{"compound": "Pd₂Te", "system": "slab cut parallel to the (001) plane, about 12 Å thick, with Ag for the outermost Pd", "method": "HSE06", "workfunction [eV]": 3.66}
{"compound": "VPt₈(1 1 0) surface", "space_group": "I4/mmm, No. 139", "system": "11.7 Å film", "method": "r2SCAN", "workfunction [eV]": 5.44}
{"compound": "V2Pd5", "space_group": "C2/c", "system": "(001) surface, 10.4 Å film", "method": "r2SCAN", "remark": "doubtful", "workfunction [eV]": 4.34}
{"compound": "WRuCu2Al6", "space_group": "Amm2", "system": "(010) surface, 8.5 Å film", "method": "r2SCAN+SOC", "workfunction [eV]": 4.49}